With PBEsol, we obtain for Cd₂BiSbAs₂O₁₀ (space group P1) a hole mass (harmonic mean over directions) of 1.775 m_e, a median energy of the optical transitions of 6.777 eV and an energy of mixing from CdBiAsO5 and CdSbAsO5 in the P-1 structure of -1.931 meV/atom. With PBEsol, we obtain for a (11-20) film of KCuTe (about 11 Å thick (on the ordered crystal's own axes)) an ionization potential of 3.92 eV. With PBEsol, we obtain for In substituting for Sn (site 3 of 3) in ScMn6Sn6 (space group P6/mmm) (1 in 18) (remark: doubtful: the average over energy may be far from the value at the Fermi level itself, and can even change the other way) a density of states within about 0.4 eV of the Fermi level of 0.618 states/eV per atom and a spin polarisation near the Fermi level of -8.70 %. Calculations on N substituting for O (site 2 of 6) in LaTiNbO6 (space group C2) (1 in 24) with AM05 yield a net spin moment of the cell of 1 μB and a largest spin moment on one atom of 0.566 μB. Calculations on Ni₄ZnO₅ (space group C2/m) with PBEsol (remark: not the ground state) yield a shortest distance between two atoms of 2.055 Å. Calculations on neutral V_Ag (site 2 of 3) in Sc₆IrAg₅ (space group Immm) (24-atom cell) with LDA yield a density of states within about 0.4 eV of the Fermi level of 0.916 states/eV per atom. Calculations on SrCa2Ga9 (space group R-3m) with HSE06 yield a calculated band gap of 0.00 eV. Calculations on LaNiGa3 (space group I4mm) with r2SCAN+SOC yield a density of states within about 0.4 eV of the Fermi level of 0.469 states/eV per atom. With PBEsol, we obtain for RhNiCuGa (space group F-43m) a volume of 12.2 Å³/atom. With mBEEF, we obtain for the (110) surface of Sc2FePt (space group P4/mmm) (4.5 Å film) a work function of 3.21 eV. With PET-OMat-S (machine-learned potential), we obtain for Mg₃Ga (space group Cmcm) a volume of 21.1 Å³/atom. Calculations on the (010) Y₂NiGe surface (space group P2₁/m) (8.2 Å film) with r²SCAN yield a surface energy of 1.39 J/m2. Calculations on Ca_Mg in wurtzite MgSe (1 in 18) with evGW0@r2SCAN yield a calculated widest gap near the Fermi level of 4.475 eV and a calculated gap between filled and empty levels of 4.475 eV. Experiment gives undoped MgSe (zincblende, F-43m) a band gap of 4.0 eV. With PBEsol, we obtain for neutral V_Pt (6-fold site) in MnPt₃O₆ (space group Cmmm) (30-atom cell) (remark: not the ground state; doubtful: the moment doesn't fit the electron count, so bands are partly filled on this k-mesh) a density of states within about 0.4 eV of the Fermi level of 0.282 states/eV per atom, a spin polarisation near the Fermi level of 46.28 %, a net spin moment of the cell of 11.2 μB and a largest spin moment on one atom of 3.541 μB. Calculations on a free-standing 2D crystal of ScSeCl (space group Pmmn) (1 layer) with LDA yield a hole mass (harmonic mean over directions) of 0.325 m_e. Calculations on the (010) surface of Li2PbO3 (space group C2/c) (13.9 Å film) with PBEsol yield an electron affinity of 4.35 eV.